formula, symmetry, theory, density of states within about 0.4 eV of the Fermi energy [states/eV per atom], electron spin polarization in an energy window around EF [%], maximum local spin moment [μB]
trigonal Cr₄VTe₈, P-3m1, N12, 0.643, 52.73, 2.762